bare (110)-oriented tungsten surface, surface W atom (bonded to 10 W, and to F of the adsorbate; level with the adsorbate-free surface's top heavy atom; one of 4 alike) beside the adsorbed product of the step MoF6 → MoF5* + F*, at a coverage of 0.88/nm² by r2SCAN on r2SCAN+rVV10 geometries (remark: the product may have lower forms) -> Bader charge of W (ground state) 0.26 e, Bader charge of W (with the core hole, counting its charge) -0.27 e, range of the initial-state W 4f7/2 shifts over the like atoms (highest less lowest) 0.11 eV